Computed values

- LiYS₂ (I4₁/amd): OFR2 calculated direct gap E_g,dir 2.068 eV